At the LAK on r2SCAN geometries level, a Zn atom (bonded to 4 O; 3.24 Å from the defect) at an O vacancy holding one H (charge -1; as H on metal; the missing O was bonded to 1 In and 3 Zn; nearest metals Zn at 1.7 Å, Zn at 1.9 Å, In at 2.1 Å, Zn at 2.6 Å and Zn at 2.9 Å) in amorphous In-Zn-O with In:Zn = 1:5 (remark: such values missed their lab check; a learned potential made the glass; it may ionize in a larger cell; metals trap two of the electrons, and in HSE06 such forms are almost never as stable as charge +1; the sign means little, as η is near 1) shows a QCC C_Q for Zn-67 of 19.6 MHz.
According to r2SCAN with semicore states, a Zn atom (bonded to 4 O at 1.85 to 2.14 Å) in amorphous Ga-Zn oxide (Ga:Zn = 1:1) (defect-free, quenched sample 7) (remark: such values missed their lab check; a learned potential made the glass) has a QCC C_Q for Zn-67 of 39.0 MHz.
At the r2SCAN with semicore states level, a Zn atom (bonded to 4 O at 1.92 to 2.08 Å) (the lower in coupling of 2 such) in amorphous Ga-Zn-O with Ga:Zn = 1:5 (non-defective cell, melt-quench realization 6) (remark: such values missed their lab check; a learned potential made the glass) shows a QCC C_Q for Zn-67 of 24.1 MHz.
According to DFT (r2SCAN), a Zn atom (bonded to 3 O; to 4 O without the defect; 1.75 Å from the defect) at an O vacancy holding one H (charge -1; as H on metal; the missing O was bonded to 4 Zn; nearest metals Zn at 1.7 Å, Zn at 1.7 Å, Zn at 1.9 Å, Zn at 2.3 Å and Zn at 3.2 Å) in amorphous In-Zn-O with In:Zn = 1:2 (remark: such values missed their lab check; a learned potential made the glass; it may ionize in a larger cell; metals trap two of the electrons, and in HSE06 such forms are almost never as stable as charge +1) has a QCC C_Q for Zn-67 of 12.4 MHz and a quadrupolar asymmetry parameter ηQ of 0.66.
According to HSE06 on r2SCAN geometries, a Zn atom (bonded to 4 O; to 5 O without the defect; 2.94 Å from the defect) at an O vacancy holding one H (charge -1; as H on metal; the missing O was bonded to 2 In and 2 Zn; nearest metals In at 1.4 Å, In at 2.3 Å, Zn at 2.4 Å, Zn at 3.1 Å and Zn at 3.1 Å) in a-In–Ga–Zn–O with cation ratio In:Ga:Zn = 2:1:3 (remark: such values missed their lab check; a learned potential made the glass; it may ionize in a larger cell; metals trap two of the electrons, and in HSE06 such forms are almost never as stable as charge +1) has a QCC C_Q for Zn-67 of -17.5 MHz.
According to DFT (r2SCAN), a Zn atom (bonded to 4 O; 2.71 Å from the defect) at an O vacancy holding two H (charge +2; as one H on metal and a hydroxyl; the missing O was bonded to 4 Zn; nearest metals Zn at 1.9 Å, Zn at 1.9 Å, Zn at 2.1 Å, Zn at 3.2 Å and Zn at 3.4 Å) in amorphous In-Zn-O with In:Zn = 1:3 (remark: such values missed their lab check; a learned potential made the glass; the sign means little, as η is near 1) has a QCC C_Q for Zn-67 of -18.9 MHz and a quadrupolar asymmetry parameter ηQ of 0.91.
According to DFT (r2SCAN), a Zn atom (bonded to 4 O; 3.52 Å from the defect) at interstitial H (charge +1; as a hydroxyl; nearest metals Zn at 2.5 Å, Zn at 2.5 Å, In at 2.6 Å, In at 2.7 Å and In at 2.8 Å) in a-In–Ga–Zn–O with cation ratio In:Ga:Zn = 1:3:2 (remark: such values missed their lab check; a learned potential made the glass) has a QCC C_Q for Zn-67 of 34.9 MHz and a quadrupolar asymmetry parameter ηQ of 0.15.
According to HSE06 on r2SCAN geometries, a Zn atom (bonded to 4 O; 2.37 Å from the defect) at interstitial H (charge -1; as a hydroxyl; nearest metals Zn at 2.4 Å, Ga at 2.4 Å, Ga at 2.4 Å, Zn at 2.5 Å and Ga at 2.6 Å) in amorphous Ga-Zn-O with Ga:Zn = 2:1 (remark: such values missed their lab check; a learned potential made the glass; metals trap two of the electrons; includes a lasting rearrangement of the glass) has a QCC C_Q for Zn-67 of -35.3 MHz.
At the LAK on r2SCAN geometries level, a Zn atom (bonded to 5 O; 3.38 Å from the defect) at an O vacancy holding one H (charge +1; as H on metal; the missing O was bonded to 4 In; nearest metals In at 2.0 Å, In at 2.3 Å, In at 2.5 Å, In at 2.9 Å and Zn at 3.4 Å) in amorphous In-Zn-O with In:Zn = 5:1 (remark: such values missed their lab check; a learned potential made the glass) shows a QCC C_Q for Zn-67 of 26.0 MHz.
According to HSE06 on r2SCAN geometries, a Zn atom (bonded to 4 O; 3.80 Å from the defect) at an O vacancy holding one H (charge -1; as H on metal; the missing O was bonded to 4 Zn; nearest metals Zn at 1.7 Å, Zn at 2.0 Å, Zn at 2.3 Å, Zn at 2.7 Å and Zn at 3.3 Å) in amorphous Ga-Zn-O with Ga:Zn = 1:2 (remark: such values missed their lab check; a learned potential made the glass; it may ionize in a larger cell; metals trap two of the electrons, and in HSE06 such forms are almost never as stable as charge +1; includes a lasting rearrangement of the glass) has a QCC C_Q for Zn-67 of 32.1 MHz.
At the HSE06 on r2SCAN geometries level, a Zn atom (bonded to 5 O; to 4 O without the defect; 3.22 Å from the defect) at an O vacancy holding one H (charge -1; as H on metal; the missing O was bonded to 3 In; nearest metals In at 1.8 Å, In at 2.0 Å, In at 3.0 Å, In at 3.5 Å and Zn at 3.5 Å) in amorphous In-Zn-O with In:Zn = 2:1 (remark: such values missed their lab check; a learned potential made the glass; it may ionize in a larger cell; metals trap two of the electrons, and in HSE06 such forms are almost never as stable as charge +1; includes a lasting rearrangement of the glass) shows a QCC C_Q for Zn-67 of -18.7 MHz.
At the DFT (r2SCAN) level, a Zn atom (with a share of the trapped electrons; neighbours O at 1.89 and 1.95 Å; nearest metal Zn at 2.56 Å; 1.77 Å from the defect) at an O vacancy with one H 3.7 Å away (charge -1; as H on metal; the missing O was bonded to 1 In and 2 Zn; the metals nearest to the vacant site are In at 1.7 Å, Zn at 1.8 Å, Zn at 1.9 Å, Zn at 2.5 Å and Zn at 3.2 Å) in a-InGaZnO₄ (low density, 5.24 g/cc) (remark: such values missed their lab check; a learned potential made the glass; metals trap two of the electrons, and in HSE06 such forms are almost never as stable as charge +1) shows a QCC C_Q for Zn-67 of 46.0 MHz and a quadrupolar asymmetry parameter ηQ of 0.35.
According to DFT (r2SCAN), a Zn atom (bonded to 4 O; 2.92 Å from the defect) at two interstitial H from a split H2 (charge 0; as one H on metal and a hydroxyl; the metals nearest to either H are Zn at 1.6 Å, Zn at 2.5 Å, In at 2.6 Å, In at 2.6 Å and In at 2.8 Å) in a-In–Ga–Zn–O with cation ratio In:Ga:Zn = 1:1:2 (remark: such values missed their lab check; a learned potential made the glass) has a QCC C_Q for Zn-67 of -24.8 MHz and a quadrupolar asymmetry parameter ηQ of 0.67.
At the HSE06 on r2SCAN geometries level, a Zn atom (bonded to 4 O; 2.60 Å from the defect) at interstitial H (charge -1; as a hydroxyl; nearest metals Zn at 2.6 Å, Zn at 2.6 Å, In at 2.7 Å, In at 2.7 Å and Zn at 3.0 Å) in amorphous In-Zn-O with In:Zn = 1:1 (remark: such values missed their lab check; a learned potential made the glass; it may ionize in a larger cell; metals trap two of the electrons, and in HSE06 such forms are almost never as stable as charge +1; includes a lasting rearrangement of the glass) shows a QCC C_Q for Zn-67 of 20.0 MHz.